Calculated properties

amorphous SiO2 with 4.1 OH per nm², etch step (*O)SiF3 + CH3F(g) → *OCH3 + SiF4(g) (CH3F breaking the last Si-O back bond; once the site has reacted with 2 HF), at the Si that starts bonded to F at 1.56, F at 1.57, F at 1.57 and O at 1.60 Å, whose 1.60 Å bond breaks, 1.45 nm² cell; transition-state theory on rev-vdW-DF2//r2SCAN+rVV10 (remark: r2SCAN+rVV10 missed its lab check on barriers; one patch of a glass that a learned potential made; one site of one small amorphous model; the surface is metastable, as it has a lower form); base-10 logarithm of the reaction rate in s⁻¹ per unoccupied site, starting from the gaseous reactant at 1 Torr and 25 °C: -28.1; base-10 logarithm of the reaction rate in s⁻¹ per unoccupied site, starting from the gaseous reactant at 1 Torr and 250 °C: -15.4; base-10 logarithm of the reaction rate in s⁻¹ per unoccupied site, starting from the gaseous reactant at 1 Torr and 600 °C: -8.3; log10(k/s⁻¹) for barrier crossing from the adsorbed state at 25 °C: -23.1; log10(k/s⁻¹) for barrier crossing from the adsorbed state at 250 °C: -8.4; log10(k/s⁻¹) for barrier crossing from the adsorbed state at 600 °C: -0.5
isolated Cu⁰–Mo⁰ atom pair, lowest state found, referenced to the free atoms; scalar-relativistic Hartree-Fock (remark: not checked against measurements); interaction energy at a separation of 1.3 Å: 34.04 eV; interaction energy at a separation of 1.4 Å: 23.17 eV; interaction energy at a separation of 1.5 Å: 16.12 eV; interaction energy at a separation of 1.6 Å: 11.07 eV; interaction energy at a separation of 1.8 Å: 5.299 eV; interaction energy at a separation of 2 Å: 2.492 eV
Ti(NH2)F3* → Ti(HF)(NH)F2* on N/Ti-terminated TiN(100); harmonic transition-state theory on optB88-vdW//rev-vdW-DF2 (remark: the same calculation in rev-vdW-DF2 missed its lab check on barriers); log10(kf/s⁻¹) at 200 °C: -15.0; log10(kf/s⁻¹) at 300 °C: -9.7; log10(kf/s⁻¹) at 400 °C: -6.1; decadic logarithm of the backward rate coefficient in s⁻¹ at 300 °C: 10.7
the gas-phase dissociative electron attachment e⁻ + ZrCl(OMe) → ZrCl + OCH3⁻; CCSD(T)//ωB97X-D3(BJ) (remark: not checked against measurements; a ground state's spin is unsure); 0 K thermochemical threshold energy: 3.91 eV